Computed values

WC run on BeCdSi2As4 (I-4), uniaxially strained by -1.5% along [001] finished: calculated band gap = 1.06 eV
HSE06 run on Rb2MgI4 (I4/mmm) finished: calculated smallest direct gap = 3.814 eV
MS-PBEl run on MgGeAs2 (I-42d), at 1.5 GPa finished: volume = 24.6 Å³/atom
Hartree-Fock run on NaCaLuH6 (P-6), at 2.5 GPa finished: calculated smallest direct gap = 11.91 eV
r²SCAN run on PbTaO3 (Pm-3m) (remark: without LO-TO splitting) finished: highest zone-center phonon = 549 cm-1
PET-OMat-S+D3(BJ) (machine-learned potential) run on KBaSb (F-43m) (remark: without LO-TO splitting) finished: highest zone-center phonon = 116 cm-1
r2SCAN+D3(BJ) run on BiSb3STe5 (Pm) finished: lattice constant a = 7.346 Å, lattice constant b = 4.237 Å, lattice constant c = 10.56 Å, density = 6.446 g/cm³, mean distance to the nearest neighbour = 2.919 Å, β of the conventional cell = 102.7 °
r²SCAN run on Cu3Al3Se4S2 (Cm) finished: mean distance from Se to its 4 nearest neighbours = 2.432 Å, mean distance from S to its 4 nearest neighbours = 2.292 Å
r²SCAN run on YZr5Al4 (P4/mmm) finished: formation energy = -0.34 eV/atom
r2SCAN+rVV10 run on FeRhCoSi (F-43m), uniaxially strained by +1% along [001] finished: volume = 12.1 Å³/atom
PET-OMAD-S (machine-learned potential) run on HfTe2 (P-3m1) finished: bulk modulus = 27 GPa
mBEEF run on HfVI6 (C2/m) finished: magnetic moment = 0.00 μB/atom
evGW0@r2SCAN run on Sr2CaPbTe4 (P2/m), +0.5% uniaxial strain along [001] finished: calculated smallest direct gap = 3.162 eV
MACE-MPA-0+D3(BJ) (machine-learned potential) run on ZnIn2SiP4 (I-42m) (remark: without LO-TO splitting) finished: highest zone-center phonon = 421 cm-1
GLLB-SC run on YHTeSe (Pm) finished: electron effective mass = 0.90 m_e
PET-OMat-S (machine-learned potential) run on MgAg2Al2 (C2/m), at 1.5 GPa finished: lowest optical phonon at the zone centre (negative if imaginary) = 64.75 cm⁻¹